DFT results

Formula; Space group; Theory; Result
tetragonal SrAgIn3; I4mm, tetragonal; r2SCAN; "principal EFG component Vzz at the Sr site 2.89 ×10²¹ V/m²; EFG asymmetry (Sr) 0.00; abs(CQ) for Sr 21.3 MHz; maximum strontium nuclear quadrupole resonance (NQR) frequency 3.55 MHz; principal EFG component Vzz at the Ag site -3.91 ×10²¹ V/m²; EFG asymmetry (Ag) 0.00"
hexagonal Ti2N2S; P6_3/mmc, hexagonal; r2SCAN; "principal EFG component Vzz at the Ti site 1.81 ×10²¹ V/m²; EFG asymmetry (Ti) 0.00; abs(CQ) for Ti 10.8 MHz; maximum titanium nuclear quadrupole resonance (NQR) frequency 2.32 MHz; principal EFG component Vzz at the N site -0.19 ×10²¹ V/m²; EFG asymmetry (N) 0.00"
triclinic C12H16ClN3O2S; P-1, triclinic; r²SCAN+rVV10; "principal EFG component Vzz at the S site 18.3 ×10²¹ V/m²; EFG asymmetry (S) 0.86; abs(CQ) for S 30.8 MHz; maximum sulfur nuclear quadrupole resonance (NQR) frequency 17.2 MHz; principal EFG component Vzz at the Cl site 35.1 ×10²¹ V/m²; EFG asymmetry (Cl) 0.13"
GaSiSe; R-3m; r²SCAN+rVV10; "principal EFG component Vzz at the Se site -13.0 ×10²¹ V/m²; EFG asymmetry (Se) 0.00"